We ran LAK on r2SCAN geometries on an O atom (bonded to 2 Ga and 1 Zn; 3.58 Å from the defect) at an O vacancy holding one H (charge +1; as H on metal; the missing O was bonded to 1 In and 2 Zn; nearest metals Zn at 1.8 Å, In at 2.2 Å, Zn at 2.9 Å, Ga at 3.1 Å and Ga at 3.2 Å) in a-InGaZnO4 at a low density of 5.24 g/cm³ (remark: such values missed their lab check; a learned potential made the glass) and found that its quadrupole coupling C_Q of ¹⁷O is 5.03 MHz.